HSE06 run on Au2MnRhS4 (P2), 1 + 1 superlattice (remark: doubtful: the cell isn't fully relaxed) finished: E_form = -0.46 eV atom⁻¹